At the r²SCAN level, Ga2RuO6 (Pna21) shows a formation enthalpy of -1.49 eV per atom.

At the r²SCAN level, Zn3AlCrN4 (P21/c) shows a formation enthalpy of -0.49 eV per atom.